Computed values

| formula | case | method | remark | result |
|---|---|---|---|---|
| a-Si3N4 slab terminated by NH2 (4.3 nm⁻²) and NH (4.3 nm⁻²) | reaction N-H* + RuCpEt(CO)2 → N-Ru(C5H5)(CO)2* + C2H6 (RuCpEt(CO)2 = dicarbonyl(cyclopentadienyl)(ethyl)ruthenium), at a gas pressure of 10 Pa, in a 1.16 nm² simulation cell | transition-state theory on ωB97M-V//r2SCAN+rVV10 | r2SCAN+rVV10 missed its lab check on sticking probabilities; its edge-sharing tetrahedra may be unusually reactive; one patch of a glass that a learned potential made; the slab has a lower form; with estimated vibrations | log10 of the net rate per site in s⁻¹ at 150 °C, for this reaction in the absence of competing ones -24.0; log10 of the net rate per site in s⁻¹ at 250 °C, for this reaction in the absence of competing ones -19.9; log10 of the net rate per site in s⁻¹ at 350 °C, for this reaction in the absence of competing ones -17.1; log10 of the net rate per site in s⁻¹ at 450 °C, for this reaction in the absence of competing ones -15.1 |
| a-SiO2 with an OH site density of 4.1 sites/nm² | reaction O-H* + MoCl5 → O-MoCl4* + HCl at a full inhibitor layer of ethanol (bound by EtOH + OH* → C2H5O* + H2O; 3.4 per nm²), at a gas pressure of 10 Pa, in a 1.45 nm² simulation cell | transition-state theory on optB88-vdW//r2SCAN+rVV10 | not checked against measurements; one patch of a glass that a learned potential made; other bonds change too; the slab has a lower form; with estimated vibrations | log10 of the net rate per site in s⁻¹ at 250 °C, for this reaction in the absence of competing ones -10.8; log10 of the net rate per site in s⁻¹ at 400 °C, for this reaction in the absence of competing ones -8.6; log10 of the net rate per site in s⁻¹ at 550 °C, for this reaction in the absence of competing ones -7.1 |
| a-Al2O3 with an OH site density of 7.2 sites/nm² | reaction C11H19O2* + H* → Hthd at a full inhibitor layer of 2,2,6,6-tetramethyl-3,5-heptanedione (enol) (bound by Hthd + OH* → C11H19O2* + H2O; 1.8 per nm²), supercell area of 1.11 nm² | transition-state theory on r2SCAN+rVV10 | this method missed its lab check on layers' densities and losses; crowded by its periodic images; one patch of a glass that a learned potential made; the slab has a lower form | log10 of the net rate per site in s⁻¹ at 150 °C, for this reaction in the absence of competing ones -13.2; log10 of the net rate per site in s⁻¹ at 250 °C, for this reaction in the absence of competing ones -7.0; log10 of the net rate per site in s⁻¹ at 350 °C, for this reaction in the absence of competing ones -2.9; log10 of the net rate per site in s⁻¹ at 450 °C, for this reaction in the absence of competing ones 0.0 |
| amorphous HfO2 with 6.7 OH per nm² | reaction O-H* + AlMe2(OiPr) → O-AlMe(OiPr)* + CH4 (AlMe2(OiPr) = isopropoxodimethylaluminium), 1.19 nm² cell, gas at 10 Pa | transition-state theory on r2SCAN+rVV10 | this method missed its lab check on sticking probabilities; includes a rearrangement of the surface; one patch of a glass that a learned potential made; with estimated vibrations | log10 of the net rate per site in s⁻¹ at 150 °C, for this reaction in the absence of competing ones 3.1; log10 of the net rate per site in s⁻¹ at 250 °C, for this reaction in the absence of competing ones 4.2; log10 of the net rate per site in s⁻¹ at 350 °C, for this reaction in the absence of competing ones 4.3; log10 of the net rate per site in s⁻¹ at 450 °C, for this reaction in the absence of competing ones 4.3 |
| bare Ru(0001) | reaction Hf(NMe2)4 → Hf(NMe2)3* + NMe2* (Hf(NMe2)4 = tetrakis(dimethylamido)hafnium) at a full inhibitor layer of ethanol (bound by EtOH → C2H5O* + ½ H2; 5.7 per nm²), 1.57 nm² cell, gas at 10 Pa | transition-state theory on r2SCAN+rVV10 | not checked against measurements; from a constrained structure, not a true saddle; the final products' energy is unknown; the inhibitors move aside, over an unknown barrier; with estimated vibrations | log10 of the net rate per site in s⁻¹ at 150 °C, for this reaction in the absence of competing ones -29.3; log10 of the net rate per site in s⁻¹ at 250 °C, for this reaction in the absence of competing ones -25.0; log10 of the net rate per site in s⁻¹ at 350 °C, for this reaction in the absence of competing ones -22.0 |